Calculated properties

substitutional N at the O site in a-InGaZnO with In:Ga:Zn = 5:1:3, oxygen position formerly bound to one gallium (1.85 Å) and two zinc atoms (1.94, 1.95 Å) by DFT-r2SCAN (remark: a learned potential made the glass; not checked against measurements, and a related check on crystals missed; a single hole may be bound too weakly; one site in one model) → transition level below conduction band (+1/0) 0.72 eV, transition level below conduction band (0/-1) 0.46 eV, transition level above valence band (+1/0) 0.46 eV, transition level above valence band (0/-1) 0.73 eV
diamond cubic Si [Fd-3m], Ge on Si's site next to interstitial N, charge 0, spin 1/2, about Cs symmetry, nucleus: Si with 4 Si at 2.33 to 2.36 Å, 3.73 Å from the atom with the most spin, mean of 2 alike by DFT-HSE06 (remark: the isotropic part lacks core polarization) → isotropic ²⁹Si hyperfine coupling a -24.1 MHz, axial ²⁹Si hyperfine coupling b (A∥ = a + 2b) -3.38 MHz
one W ad-atom on W(110) covered by 1.0 ML of pseudomorphic Au by DFT-PBEsol (remark: not checked against measurements; the adatom is metastable, as it's lower once it enters or rearranges the surface; functionals disagree on its spin; the added element's arrangement is assumed) → hopping diffusion barrier in the easiest direction 0.684 eV, barrier for exchange with a surface atom 0.280 eV
an adlayer of SiH on Si-terminated NiSi2(111), 1.15 nm² cell by rev-vdW-DF2 (remark: at best metastable in rev-vdW-DF2) → work function (11.3 per nm²) 4.30 eV, mean Bader charge per adsorbate (11.3 per nm²) 0.05 e